Zn3Sb2 (space group P-421m)
functional: r2SCAN
L* (CIELAB colour): 77
a* value: -2
CIELAB yellow-blue coordinate b*: -3
chroma (C*_ab): 3